DFT results

With optB86b-vdW, we obtain for ZrPd2In [P63/mmc] a formation energy of -0.6 eV/atom. Calculations on monoclinic BeMgSe₂Te₄Zn₄ [#8] with AM05 yield a formation energy of -0.5 eV/atom.